DFT results

LiRh in P-6m2 by GGA-PBEsol → D_calc 7.06 g/cm³, signed distance to the hull of all other phases (positive above) -11 meV per atom, DOS at the Fermi level 0.76 per eV per atom